DFT results

According to r²SCAN+rVV10, the etch step (*O)3Si(NH2) + HF(g) + NH3(g) → (*O)3SiF + NH3(g) + NH3(g) (HF replacing NH2, with NH3 as the proton's relay) on α-cristobalite SiO2(101) with 4.9 NH2 per nm² (1.63 nm² cell) (remark: the surface is metastable, as it has a lower form) has a change in outward dipole moment per cell after the reaction step and removal of any gaseous product, relative to the surface before the step of -0.25 e Å.

At the r²SCAN+rVV10 level, the reaction O-ZrCl3* + H2O → O-ZrCl2(OH)* + HCl (co-reactant's ligand exchange; following O-H* + ZrCl4 → O-ZrCl3* + HCl; the grafted Zr is bonded to two O and one OH of the surface) on hydroxylated monoclinic HfO2(-111), with 2.3 terminal OH and 2.3 bridging OH per nm² (1.31 nm² cell) shows a change in outward dipole moment per cell from the pre-reaction to the post-reaction surface (any gaseous product removed) of 0.50 e Å.

At the r²SCAN+rVV10 level, the etch step F(g) → F (on the site's own Ge), with none of the surface's bonds parted (the first reaction of F• near the Ge-Ge back bond of (*Ge)3GeCl) on Ge(111), with one Cl on each top Ge atom (1.25 nm² cell) (remark: a state is metallic, and so sensitive to the k-mesh; the etchant has already bound at the start; the saddle may be that of another motion) shows a dipole change Δμ per cell along the outward surface normal (TS minus starting surface) of -0.09 e Å, a q_Hirshfeld(reacting Ge, TS) of 0.17 e and a q_Hirshfeld(reacting F, TS) of -0.23 e.

At the r²SCAN+rVV10 level, the etch step (*Si)3SiH + Br(g) → (*Si)3Si• + HBr(g) (Br• taking H) on H-terminated Si(111) (one H per surface Si atom) (simulation box with 1.15 nm² in-plane area) (remark: the saddle may be that of another motion) shows a dipole change Δμ per cell along the outward surface normal (TS minus starting surface) of -0.34 e Å, a q_Hirshfeld(reacting Si, TS) of 0.05 e, a q_Hirshfeld(reacting H, TS) of -0.01 e and a q_Hirshfeld(reacting Br, TS) of -0.13 e.

According to r²SCAN+rVV10, the etch step *GaF + HF(g) → *GaF-F + H (on 1 Sb), where F is shared with Ga (HF splitting its H-F bond; once the site has reacted with 1 HF) on clean GaSb(110) surface (simulation box with 1.58 nm² in-plane area) has a dipole change Δμ per cell along the outward surface normal (TS minus starting surface) of -0.04 e Å and a change in surface-normal dipole per cell with products adsorbed vs. the pre-reaction surface (outward positive) of -0.02 e Å.

At the r²SCAN+rVV10 level, the etch step *Al + *OH + HCl(g) → *Al-Cl + H2O(g) (HCl turning OH into H2O; once the site has reacted with 1 HCl) on bare α-Al2O3(1-102) (1.22 nm² cell) (remark: the saddle covers only a later part of the step) shows a dipole change Δμ per cell along the outward surface normal (TS minus starting surface) of 0.02 e Å.

At the r²SCAN+rVV10 level, the etch step (*N)2SiF2 + ClF3(g) → (*N)SiF3 + *N(ClF2) (ClF3 breaking the Si-N back bond; once the site has reacted with 1 HF) on amorphous Si₃N₄ surface with 4.3 F/nm² and 4.3 NH/nm² (Si center, neighbors before reaction F (1.58 Å), F (1.58 Å), N (1.72 Å) and N (1.74 Å), scission of the 1.72 Å bond, 1.16 nm² cell) (remark: its edge-sharing tetrahedra may be unusually reactive; one patch of a glass that a learned potential made; one site of one small amorphous model; the surface is metastable, as it has a lower form) shows a change in surface-normal dipole per cell with products adsorbed vs. the pre-reaction surface (outward positive) of -0.27 e Å.

At the r²SCAN+rVV10 level, the etch step NF3(g) → 3 F (each on 1 Ga) + N (on 1 N), which frees N2, with the surface's Ga-N formed, and Ga-N and Ga-N parted (NF3 breaking its N-F bond) on clean GaN(101̄0) surface (simulation box with 0.99 nm² in-plane area) shows a change in surface-normal dipole per cell with products adsorbed vs. the pre-reaction surface (outward positive) of -0.93 e Å.

According to r²SCAN+rVV10, the etch step Br2(g) → Br (on 1 As) + Br (on 1 In) (Br2 breaking its Br-Br bond) on clean InAs(110) surface (simulation box with 1.57 nm² in-plane area) has a change in surface-normal dipole per cell with products adsorbed vs. the pre-reaction surface (outward positive) of -0.40 e Å.

At the r²SCAN+rVV10 level, the etch step *GaF + HF(g) → *GaF-F + H (on 1 O), where F is shared with Ga (HF splitting its H-F bond; once the site has reacted with 1 HF) on β-Ga₂O₃(010) (clean surface) (simulation box with 1.37 nm² in-plane area) (remark: a surface atom is also pulled from its site; the surface is metastable, as it has a lower form) shows a change in surface-normal dipole per cell with products adsorbed vs. the pre-reaction surface (outward positive) of 0.18 e Å.

According to r²SCAN+rVV10, the etch step *OH + *OH → *O + H2O(g) (H2O forming from OH and a neighbouring OH; once the site has reacted with 2 HF) on bare monoclinic ZrO₂(001) slab (simulation box with 1.07 nm² in-plane area) (remark: the surface is metastable, as it has a lower form) has a dipole change Δμ per cell along the outward surface normal (TS minus starting surface) of 0.10 e Å, an E_HOMO − E_vac of the slab (after the step, any gaseous product desorbed) of -7.57 eV, a vacuum-referenced energy of the slab's lowest unoccupied state after reaction and desorption of any volatile product of -3.59 eV and a change in outward dipole moment per cell after the reaction step and removal of any gaseous product, relative to the surface before the step of -0.10 e Å.

At the r²SCAN+rVV10 level, the reaction MeOH → OMe* + H* (dissociative adsorption) on bare anatase TiO2(101) (1.16 nm² cell) shows a Δμ⊥ of the cell (outward), products adsorbed relative to the surface before the step of 0.30 e Å.

According to r²SCAN+rVV10, the reaction CH2* → CH* + H* (decomposition of an adsorbed fragment; the group's H moves to a surface Ge atom that is two bonds from its site) bridging the two atoms of one dimer (Ge and Ge) on otherwise adsorbate-free Si(001)(2×1) whose topmost atomic layer is Ge (simulation box cross-sectional area: 2.36 nm2) has an outward dipole change Δμ per cell (TS − initial surface) of -0.10 e Å, a net charge on the reacting Ge atom from Hirshfeld population analysis of the transition state of 0.03 e, a net charge on the reacting C atom from Hirshfeld population analysis of the transition state of -0.25 e, a net charge on the reacting H atom from Hirshfeld population analysis of the transition state of -0.03 e and a Δμ⊥ of the cell (outward), products adsorbed relative to the surface before the step of -0.20 e Å.

At the r²SCAN+rVV10 level, the etch step *YF2 + HCl(g) → *YF2-Cl + H (on 1 O) (HCl splitting its H-Cl bond) on fluorinated (111) surface of bixbyite Y₂O₃ (9.3 F per nm²) (initial Y coordination: O at 2.20, O at 2.22, O at 2.28, O at 2.33, F at 2.29, F at 2.38 Å, lateral cell area 1.94 nm²) (remark: the surface has many forms, and lower ones may exist) shows a change in surface-normal dipole per cell with products adsorbed vs. the pre-reaction surface (outward positive) of -0.60 e Å.

According to r²SCAN+rVV10, the etch step *OH + *OH → *O + H2O(g) (H2O forming from OH and a neighbouring OH; once the site has reacted with 2 HCl) on bare hexagonal La2O3(0001) (1.20 nm² cell) (remark: other bonds change too) has a dipole change Δμ per cell along the outward surface normal (TS minus starting surface) of -0.04 e Å, an E_HOMO − E_vac of the slab (after the step, any gaseous product desorbed) of -6.31 eV, a vacuum-referenced energy of the slab's lowest unoccupied state after reaction and desorption of any volatile product of -2.06 eV and a change in outward dipole moment per cell after the reaction step and removal of any gaseous product, relative to the surface before the step of -0.18 e Å.

At the r²SCAN+rVV10 level, the reaction AlCl3(g) → AlCl2* + Cl* (dissociative adsorption; AlCl2 goes to the N atom and Cl to the Al atom) at two top atoms that face each other across a trough (bare Al and bare N) on adsorbate-free AlN(101̄0) (simulation box cross-sectional area: 1.23 nm2) shows an outward dipole change Δμ per cell (TS − initial surface) of -0.17 e Å and a Δμ⊥ of the cell (outward), products adsorbed relative to the surface before the step of -0.16 e Å.